Calculated properties

Within DFT (r2SCAN), Zr2Co2NiCuAl2 (P-4m2, No. 115) (non-spin-polarized) is found to have an atomic volume of 14.1 Å³/atom.

Within PBEsol+DMFT at 600 K with a fixed double counting, paramagnetic, BaMnGa3 (Pm-3m) (double counting: fixed, bands: pbesol, kelvin: 600) is found to have a band gap of the paramagnetic state from DMFT of 0.0 eV, a DMFT mass renormalization of 1.36, a γ_DMFT per f.u. of 4.9 mJ/(mol K²), a largest dynamically screened local magnetic moment along a single axis in the paramagnetic phase (DMFT) of 0.52 Bohr magnetons and a largest DMFT instantaneous local moment m_inst along the spin quantisation axis of 2.11 Bohr magnetons.

Within DFT (r2SCAN), Nb4VTe4 (P2/m, No. 10) is found to have a formation enthalpy of -0.46 eV/atom.

Within DFT (r2SCAN), Sr2Ca2MnFeNb2O11F (Cc, No. 9) is found to have a crystal density of 4.95 g/cm^3 and an atomization energy per atom of 5.98 eV/atom.

CoZn (R-3m, No. 166) was studied in DFT (r2SCAN), where its magnetic moment per atom equals 0.88 μB per atom.

Within DFT (r2SCAN), MgFe2O4 (R-3m, No. 166) is found to have an energy lowering from the trial's own spin structure to the most stable one found, whether collinear or non-collinear of 22.6 meV per magnetic atom, a non-collinear energy gain ΔE at fixed cell and atomic positions of 28.2 meV per magnetic atom, a ∠(Si, Sj) for the closest spins that are neither parallel nor antiparallel of 120 °, an energy gain of noncollinear order over the lowest collinear state of 22.6 meV per magnetic atom, an E(lowest coplanar or collinear) − E(noncoplanar) of 0.0 meV per magnetic atom and an energy gain of the most stable spin configuration, collinear or otherwise, over ferromagnetic alignment of 288 meV per magnetic atom.

spinel Mn2TiO4 (Fd-3m) was studied in r2SCAN+U, where its largest atom-resolved magnetic moment equals 4.22 Bohr magnetons, its net magnetization equals 0.00 T and its FM stabilisation energy against the most favourable competing order equals -33.1 meV per magnetic atom. In experiments on Mn2TiO4 (Fd-3m), the saturation moment per atom is 0.0643 μB (spinel). In experiments on Mn2TiO4 (α, P4122), the ordered moment is 4.8 μB (for Mn, Mn II and Mn III sites, neutron diffraction).

Within DFT (r2SCAN), AlGe4 (P-1, No. 2) is found to have a formation enthalpy of 0.06 eV/atom.

MgRuO4 (I41md, No. 109) was studied in DFT (r2SCAN) (remark: not an altermagnet), where its maximum spin polarization of the current over all directions equals 0.00 %, its largest altermagnetic splitting between spin-up and spin-down bands equals 0.00 eV and its mean altermagnetic spin-splitting energy ⟨ΔE⟩ equals 0.000 eV.

Within r2SCAN+rVV10, NiGaTe2 (I-42d, No. 122) is found to have a formation enthalpy of -0.22 eV/atom.

Cr2W2O9 (C2/c) was studied in DFT (r2SCAN), where its magnetic moment per atom equals 0.00 μB per atom.

Co2Si3 (Pcca) was studied in DFT (r2SCAN), where its crystal density equals 5.73 g/cm^3, its atomization energy per atom equals 4.88 eV/atom and its DOS at the Fermi level equals 0.443 per eV per atom.